First-principles data

| Crystal | Symmetry | Case | Functional | Remark | Result |
|---|---|---|---|---|---|
| Si5C3 | R3m | at 2 GPa | PBE+D3(BJ) | - | change in volume -1.510 % |
| GeSnS3Se | P3m1 | -1.5% biaxial strain in the (0001) plane | PET-MAD-S 1.6+D3(BJ) (machine-learned potential) | - | energy relative to the unstrained cell 5.229 meV/atom; mean in-plane stress, positive in tension -2.613 GPa |
| GeSi11 | Cm | -2.4% biaxial strain in the (001) plane, other dimensions held | DFT (r2SCAN) | - | mean in-plane stress, positive in tension -6.202 GPa |
| hcp platinum | - | - | DFT (r2SCAN) | doubtful | density of states at the Fermi level 1.408 states/eV per atom |
| cobalt monogermanide (CoGe) | Pnma, No. 62 | - | DFT (r2SCAN) | - | density of states within about 0.2 eV of the Fermi level 0.689 states/eV per atom |
| NbCo2Ni | P4/mmm | - | PET-OMat-S (machine-learned potential) | - | energy of formation 0.1 eV/atom |
| GeSi2N4 | Pm, No. 6 | +3% uniaxial strain along [100], other dimensions held | DFT-PBEsol | - | hole mass (harmonic mean over directions) 1.242 m_e; uniaxial stress, positive in tension 10.52 GPa |
| Ni2CdCl6 | - | 2D sheet | vdW-DF2 | - | ionization energy 7.3 eV |